Calculated properties

We ran LAK ΔSCF on r2SCAN geometries on a Ga atom (with a share of the trapped electrons; neighbours O at 1.86, 1.95 and 1.96 Å; nearest metal Zn at 2.80 Å; 3.11 Å from the defect) at an O vacancy holding one H (charge -1; as H on metal; the missing O was bonded to 2 Ga and 1 Zn; nearest metals Ga at 1.9 Å, Zn at 2.5 Å, Ga at 2.9 Å, Ga at 3.1 Å and In at 3.6 Å) in non-crystalline InGaZnO4 (remark: not checked against measurements; a learned potential made the glass; metals trap two of the electrons, and in HSE06 such forms are almost never as stable as charge +1; includes a lasting rearrangement of the glass; without the cell's charged background, about 0.2 eV higher per unit of positive charge) and found that its ΔBE(Ga 2p) relative to the Ga mean in the defect-free film is -0.48 eV. When a Ga atom (bonded to 1 H at 1.54 Å and 3 O at 1.81 to 1.87 Å; bonded to the added H; 2.8 Å into the amorphous SiO2 from the interface at the N face (000-1) of GaN) at interstitial H (charge -1; 4.0 Å into the amorphous SiO2 from the interface at the N face (000-1) of GaN) in a stack of GaN/SiO2 heterostructure formed on the polar surfaces of GaN is calculated with HSE06 ΔSCF (remark: atoms' shifts narrowly missed their lab check; one small model of the interface; atoms move off their sites), the Ga 2p BE shift vs. the same atom without the defect is -1.06 eV. When a Ga atom (neighbours O at 1.80, 1.83, 1.85 and 1.86 Å; nearest metal Ga at 2.80 Å; 2.16 Å from the defect) at an O vacancy (charge +2; the missing O was bonded to 4 Ga; nearest metals Ga at 2.2 Å, Ga at 2.2 Å, Ga at 2.5 Å, Ga at 2.7 Å and Ga at 3.5 Å) in amorphous In-Ga-O with In:Ga = 1:5 is calculated with LAK ΔSCF on r2SCAN geometries (remark: not checked against measurements; a learned potential made the glass; without the cell's charged background, about 0.2 eV higher per unit of positive charge), the ΔBE(Ga 2p) relative to the Ga mean in the defect-free film is 0.04 eV. We ran PBEsol ΔSCF on r2SCAN geometries on Bi substituting for Ga (BiGa) in β-Ga2O3 (C2/m, #12) (charge +2, on the Ga site with 6 O at 1.94 to 2.07 Å, atom: Ga with 6 O at 1.90 to 2.16 Å, 3.2 Å from the defect) (remark: such values missed their lab check, which had only other elements) and found that its gallium 2p core-electron binding energy minus its value at the same site in the defect-free lattice is 0.83 eV and its Ga 2p XPS chemical shift vs. the mean of all gallium sites in the defect-free crystal is 0.77 eV. When a pair made of P substituting for N and a F interstitial defect (P(N)–F(i)) in GaN (charge +1, atom: Ga with 4 N at 1.89 to 2.42 Å and 1 F at 1.94 Å, 1.9 Å from the defect) is calculated with PBEsol ΔSCF on r2SCAN geometries (remark: such values missed their lab check, which had only other elements), the change in gallium 2p binding energy from its perfect-crystal value is 0.93 eV. When the nearest metal to an H on metal at interstitial H (charge -1) in a-In–Ga–Zn–O with cation ratio In:Ga:Zn = 1:2:1 is calculated with HSE06 ΔSCF on r2SCAN geometries (remark: not checked against measurements; a learned potential made the glass; without the cell's charged background, about 0.2 eV higher per unit of positive charge; most sites include a lasting rearrangement of the glass; most sites probably have a lower form), the site-averaged Ga 2p CLS (5 Ga sites, site BE minus mean Ga BE in the defect-free film) is -0.43 eV, the minimum Ga 2p core-level binding-energy shift over 5 Ga sites (relative to the Ga mean in the defect-free film) is -0.67 eV, the highest Ga 2p core-level shift among 5 Ga sites, relative to the mean Ga 2p binding energy of the defect-free film is 0.13 eV, the site-averaged Zn 2p CLS (8 Zn sites, site BE minus mean Zn BE in the defect-free film) is -0.07 eV, the minimum Zn 2p core-level binding-energy shift over 8 Zn sites (relative to the Zn mean in the defect-free film) is -0.52 eV and the highest Zn 2p core-level shift among 8 Zn sites, relative to the mean Zn 2p binding energy of the defect-free film is 0.28 eV. We ran HSE06 ΔSCF on r2SCAN geometries on a Ga atom (with a share of the trapped electrons; neighbours O at 1.94, 1.94 and 2.23 Å; H at 1.76 Å; nearest metal Ga at 2.50 Å; 1.74 Å from the defect) at an O vacancy holding one H (charge -1; as H on metal; the missing O was bonded to 2 Ga and 2 Zn; nearest metals Ga at 1.1 Å, Ga at 1.7 Å, Zn at 2.5 Å, Ga at 3.2 Å and Zn at 3.4 Å) in amorphous Ga-Zn oxide (Ga:Zn = 2:1) (remark: not checked against measurements; a learned potential made the glass; metals trap two of the electrons, and in HSE06 such forms are almost never as stable as charge +1; includes a lasting rearrangement of the glass; without the cell's charged background, about 0.2 eV higher per unit of positive charge) and found that its ΔBE(Ga 2p) relative to the Ga mean in the defect-free film is -0.45 eV. When a Ga atom (neighbours O at 1.83, 1.85 and 1.89 Å; H at 1.64 Å; nearest metal In at 3.16 Å; 1.64 Å from the defect) at an O vacancy holding two H (charge 0; as two H on metals; the missing O was bonded to 1 In and 2 Ga; nearest metals Ga at 1.9 Å, Ga at 2.0 Å, In at 2.2 Å, In at 3.5 Å and Ga at 3.7 Å) in amorphous In-Ga-O with In:Ga = 1:1 is calculated with LAK ΔSCF on r2SCAN geometries (remark: not checked against measurements; a learned potential made the glass), the ΔBE(Ga 2p) relative to the Ga mean in the defect-free film is 0.12 eV. When a Ga atom (neighbours O at 1.91, 1.94, 1.99, 2.00, 2.01 and 2.33 Å; nearest metal Ga at 2.82 Å) in a-In–Ga–Zn–O with cation ratio In:Ga:Zn = 1:4:1 (quenched structure 1, no defects) is calculated with LAK ΔSCF on r2SCAN geometries (remark: not checked against measurements; a learned potential made the glass), the ΔBE(Ga 2p) relative to the Ga mean in the defect-free film is -0.23 eV. When a random atom in a-In–Ga–Zn–O with cation ratio In:Ga:Zn = 5:1:3 (no defects) is calculated with r2SCAN ΔSCF (remark: not checked against measurements; a learned potential made the glass), the avg. ΔBE(Ga 2p) (8 sites, vs. mean Ga BE of the defect-free film) is -0.04 eV, the Ga 2p BE shift vs. the defect-free film's Ga mean (lowest of 8 sites) is -0.52 eV, the Ga 2p core-level shift (CLS) from the mean Ga 2p BE of the defect-free film, maximum across 8 sites is 0.34 eV, the Ga 2p XPS BE shift variability between sites (1 SD, n = 8) is 0.28 eV, the avg. ΔBE(In 3d) (8 sites, vs. mean In BE of the defect-free film) is -0.05 eV and the In 3d BE shift vs. the defect-free film's In mean (lowest of 8 sites) is -0.22 eV. When a Ga atom (with a share of the trapped electrons; neighbours O at 1.83, 1.85 and 1.92 Å; nearest metal Zn at 2.51 Å; 1.6 Å from the defect) at an O vacancy holding one H (charge -1; as H on metal; the missing O was bonded to 2 Ga and 2 Zn; nearest metals Ga at 1.5 Å, Ga at 1.6 Å, Zn at 1.9 Å, Zn at 2.4 Å and Zn at 2.9 Å) in amorphous Ga-Zn oxide (Ga:Zn = 1:1) is calculated with HSE06 ΔSCF on r2SCAN geometries (remark: not checked against measurements; a learned potential made the glass; metals trap two of the electrons, and in HSE06 such forms are almost never as stable as charge +1; without the cell's charged background, about 0.2 eV higher per unit of positive charge), the ΔBE(Ga 2p) relative to the Ga mean in the defect-free film is -0.38 eV. When a Ga atom (neighbours O at 1.84, 1.90 and 1.91 Å; H at 1.56 Å; nearest metal Zn at 2.91 Å; 1.56 Å from the defect) at an O vacancy holding one H (charge +1; as H on metal; the missing O was bonded to 1 In, 1 Ga and 1 Zn; nearest metals Ga at 2.0 Å, Zn at 2.3 Å, In at 2.7 Å, Zn at 3.3 Å and Zn at 3.5 Å) in amorphous In-Ga-Zn oxide (In:Ga:Zn = 1:3:6) is calculated with LAK ΔSCF on r2SCAN geometries (remark: not checked against measurements; a learned potential made the glass; includes a lasting rearrangement of the glass; without the cell's charged background, about 0.2 eV higher per unit of positive charge), the ΔBE(Ga 2p) relative to the Ga mean in the defect-free film is 0.22 eV.